β-Ga2O3 in C2/m, C on O's site next to C on O's site, charge +1, spin 1/2, on the O site with 3 Ga at a mean 1.91 Å and the O site with 3 Ga at a mean 1.91 Å, about Ci symmetry, nucleus: Ga with 3 O at 1.81 to 1.87 Å and 1 C at 1.97 Å, 1.97 Å from the atom with the most spin, mean of 2 alike; hybrid DFT (HSE06); nuclear quadrupole coupling constant (NQCC) of gallium-69: -18.7 MHz; electric field gradient asymmetry parameter: 0.60; local spin population from Voronoi analysis: 0.086 electrons; PAW-sphere s spin population of the atom: 0.036 electrons; p-projected spin magnetization within the atom's PAW sphere: 0.055 electrons; integrated d spin density inside the atomic PAW sphere: 0.007 electrons
GaN, In-on-Ga substitution paired with a B-on-Ga substitution (In_Ga–B_Ga), charge +1, spin 1/2, about C1 symmetry, nucleus: Ga with 4 N at 1.93 to 1.95 Å, 1.93 Å from the atom with the most spin, the lower in isotropic coupling's size of 2 such; DD-PBE0 on HSE06 geometries; nuclear quadrupole coupling constant (NQCC) of gallium-69: 12.5 MHz; local spin population from Voronoi analysis: -0.004 electrons